LDA predicts that the 8-formula-unit BaTiO3 perovskite supercell with 1 Y substituted for Ti and 1 F for O (lowest-energy configuration found, zero stress, space group P1, pseudocubic axes a ≤ b ≤ c, single-domain response at 0 K and constant strain) (remark: the same calculation in r2SCAN+rVV10 missed its lab check; the cell is polar, so this may be a frozen ferroelectric's response) has a static κ along the a axis of 54.7 and a b-axis static dielectric constant of 32.7.